Calculated properties

Q: What does r2SCAN on a learned potential's geometries give for an extra S atom in amorphous Ta4N5 (mean over cells) (remark: a learned potential made the glass; too high, as those sites weren't relaxed in DFT)?
A: The median energy of its other sites above the most stable is 4.27 eV.

Q: What does r2SCAN on a learned potential's geometries give for an additional H atom in a-Ru$_{37}$Ta$_{37}$N$_{26}$ (mean over cells) (remark: a learned potential made the glass; too high, as those sites weren't relaxed in DFT)?
A: The median energy of its other sites above the most stable is 0.67 eV.